{"formula": "In7GaSe8", "sg": "P3m1", "case": "neutral In-on-Se antisite (site 7 of 8), 48-atom cell", "xc": "r2SCAN+D4", "remark": "doubtful", "net spin moment of the cell [μB]": 0.330, "largest spin moment on one atom [μB]": 0.040}